## Pb2ScLu3Po2 [R3m]
r²SCAN results
density: 9.85 g/cm³
energy above competing phases: 37 meV/atom
cohesive energy: 4.19 eV/atom
states at Fermi level: 0.13 per eV per atom